Simulation summary

| compound | space group | system | functional | remark | result |
|---|---|---|---|---|---|
| Ir2Ni | Immm | (010) surface, 12.9 Å film | DFT-PBEsol | - | workfunction 5.58 eV |
| Sc3C | Immm | - | HSEsol | - | density of states within about 0.4 eV of the Fermi energy 0.791 states/eV per atom |
| Al6P2AsSb3 | P3m1 | Sn substituting for Sb (site 1 of 3), 1 in 12 | DFT-PBEsol | doubtful: the moment doesn't fit the electron count, so bands are partly filled on this k-mesh | net μ_spin per cell 0.556 μB; largest single-site spin moment (m_max) 0.083 μB |
| ordered CaY2Hf0.5Ti0.5P4 | C2/m, no. 12 | - | DFT-r2SCAN | - | mean nearest-neighbour (NN) distance of hafnium for a coordination number of 6 2.687 angstrom; mean nearest-neighbour (NN) distance of titanium for a coordination number of 6 2.649 angstrom |
| Sr2RuCuO6 | I4/m | - | DFT-PBEsol | - | net magnetization 0.21 μB/atom |
| Al6P2As3Sb | Pm, no. 6 | S substituting for P (S(P)) (site 2 of 2), 1 in 8 | r2SCAN+SOC | doubtful: it includes the strain energy of another functional's geometry | substitutional energy 0.53 eV |
| Mg2RuH6 | Fm-3m, no. 225 | (111) slab, 11.4 Å film | vdW-DF-C09 | - | calculated minimum direct energy gap 3.122 eV |
| Pt2CuZn | P4/mmm, no. 123 | Li substituting for Cu (Li(Cu)), 1 in 8 | OFR2 | - | density of states within about 0.4 eV of the Fermi energy 0.522 states/eV per atom |
| Nb2W5 | R-3m, no. 166 | - | DFT-HSE06 | doubtful: it includes the strain energy of another functional's geometry | formation energy per atom -0.06 eV/atom |
| Pt2Cu3Al2 | R3m, no. 160 | (11-20) slab, 6.9 Å film | EAM (force field) | - | surface energy σ 1.96 J/m^2 |
| Co3AgCu3 | R3m, no. 160 | (11-20) slab, 5.1 Å film | DFT-r2SCAN | - | mean nearest-neighbour distance 2.411 angstrom; z_max − z_min of the slab's atomic positions 4.557 angstrom; minimum interatomic distance 2.302 angstrom |
| orthorhombic cobalt diselenide | Pnnm, no. 58 | (010) slab, 11.4 Å film | DFT-PBEsol | - | workfunction 5.10 eV |